Computed values

crystal  case  method  mean length of the stretching bonds [Å]
α-cristobalite SiO2(101) with 4.9 single silanols per nm²  band of the Si-O stretch of OH bonded to Si (mixed with the motion of the slab's own bonds; bend of OH bonded to Si; 5 modes per cell) at the reacting site before the step O-Ru(C5H5)(CO)2* + H2O → O-Ru(OH)(CO)2* + CpH (earlier: RuCpEt(CO)2 binds at O-H and loses Et as C2H6), 1.6 nm² cell  PBEsol  1.644